r²SCAN predicts that Mn3Ir5 (space group Cmmm) has a maximum atomic magnetic moment μ<sub>max</sub> of 3.51 μ_B, a J<sub>s</sub> of 0.22 T, a magnitude of the spin polarization at the Fermi level of 49 % and a ferromagnetic stabilization energy relative to the lowest competing magnetic order of -200 meV per magnetic atom.

r²SCAN gives Pt<sub>2</sub>Ni<sub>5</sub> (space group C2/m) a maximum atomic magnetic moment μ<sub>max</sub> of 0.89 μ_B, a J<sub>s</sub> of 0.65 T, a magnitude of the spin polarization at the Fermi level of 75 % and a ferromagnetic stabilization energy relative to the lowest competing magnetic order of 60 meV per magnetic atom.